| formula | system | method | remark | magnetic moment within the departing fragment's atomic spheres (at 11.8 fs) [μB] | magnetic moment within the departing fragment's atomic spheres (at 25.3 fs) [μB] | magnetic moment within the departing fragment's atomic spheres (at 38.8 fs) [μB] | magnetic moment within the departing fragment's atomic spheres (at 53.8 fs) [μB] | magnetic moment within the departing fragment's atomic spheres (at 68.8 fs) [μB] | magnetic moment within the departing fragment's atomic spheres (at 88.3 fs) [μB] |
|---|---|---|---|---|---|---|---|---|---|
| rearranged form of bare monoclinic HfO2(001), then modified (added HCl: 0.9 per nm²) | recoil ejection of Hf from the surface, kick along the outward normal to the Hf atom, which has 5 Hf-O and 1 Hf-Cl bonds to the surface and lies 1.97 Å below the highest atom, 1.06 nm² cell at 0 K, one trajectory after a recoil of 17.58 eV, the departing fragment being the kicked atoms with any ligands that hung on them, less any that have broken away | r2SCAN molecular dynamics | may be off, as the trajectory didn't conserve energy well | 0.00 | 0.00 | 0.00 | 0.00 | 0.00 | 0.00 |